Computed values

1. Rh3Ni in I4/mmm, (100)-oriented surface, 3.7 Å film: hybrid DFT (HSE06) calculated VBM–CBM gap 0.00 eV
2. Hf7Ti5N16 in Pm: v2-sregTM calculated VBM–CBM gap 0.87 eV
3. Pb4CdS5 in I4, (110)-oriented surface, 6.5 Å film: HISS calculated VBM–CBM gap 2.73 eV
4. Hf4RuZn3 in P4/mmm: HSEsol calculated VBM–CBM gap 0.00 eV
5. ZnTe in R-3m, sheet, 1 layer: PBEsol+D3(BJ) calculated VBM–CBM gap 0.87 eV; vs experiment: bulk ZnTe (cubic, F-43m): band gap 2.28 eV (300 K, direct)
6. La3Cu in Pnma, (100)-oriented surface, 3.5 Å film: r²SCAN+SOC calculated VBM–CBM gap 0.00 eV
7. Ru2Co2NiAl5 in Amm2, (010) surface, 4.1 Å film: DFT (PBEsol) calculated VBM–CBM gap 0.00 eV
8. Zn4In4GaGe3 in P1: hybrid DFT (HSE06) calculated VBM–CBM gap 0.00 eV
9. KNa2 in P63/mmc, (10-10) surface, 19.0 Å film: hybrid DFT (HSE06) calculated VBM–CBM gap 0.00 eV
10. CsK2CdF5 in Immm: r²SCAN+SOC calculated VBM–CBM gap 5.08 eV
11. Zr2PtPdAl2 in Amm2: SG4 calculated VBM–CBM gap 0.00 eV
12. K2PbGe2Se4 in C2/m: GW (G₀W₀@PBEsol) calculated VBM–CBM gap 1.27 eV